DFT results

1. Ti3InO (Pm-3m): DFT (PBEsol) net moment 0.26 μB/atom
2. Mn2OSe (I-42d), at the lattice parameters of Cd2OSe: r2SCAN meta-GGA net moment 2.50 μB/atom
3. MoCo2 (Immm): DFT (PBEsol) net moment 0.31 μB/atom
4. BaCrNiAs2 (I-4m2), pressurized to 4 GPa: optPBE-vdW net moment 0.39 μB/atom